DFT results

HSE06 run on SnSi4C5 (space group P3m1), Bi substituting for Sn, 1 in 4 finished: computed electronic gap between occupied and empty levels = 0.814 eV, net spin magnetisation per cell = 0.998 Bohr magnetons, maximum spin magnetic moment on a single atom = 0.279 Bohr magnetons
PBEsol run on SnSiGe₂(10-10) surface (space group P6₃mc), 10.7 Å layer with hydrogen surface passivation finished: distance between the slab's top and bottom atomic planes, not counting H = 9.613 Å, minimum interatomic distance excluding H atoms = 2.409 Å
r2SCAN+rVV10 run on CdI2-type PtSe₂, I replacing Se (ISe), 1 out of 18 finished: DOS within ~0.4 eV of EF = 0.270 states/eV per atom
HSEsol run on Sb₂Te₃ (space group Pnma), freestanding sheet, 2 monolayers finished: computed band gap = 0.84 eV; vs experiment: bulk Sb2Te3 (tetradymite, R-3m): band gap 0.3 eV (298 K)
MACE-MPA-0 (machine-learned potential) run on B2 AlPt(110) surface (space group Pm-3m), 10.8 Å thick film finished: γ_surf = 0.84 J m⁻²
PBEsol run on GeNiSi (space group F-43m) finished: DOS within ~0.2 eV of EF = 0.342 states/eV per atom, average Fermi velocity = 7.716 10⁵ m/s
PBE run on HfPtS₂Se₂(110) surface (space group Imm2), 15.8 Å thick film finished: ionization energy = 5.60 eV
PET-MAD-S 1.6 (machine-learned potential) run on InAlCTe (space group R3m), (11-20) surface, 5.8 Å film finished: γ_surf = 0.86 J m⁻²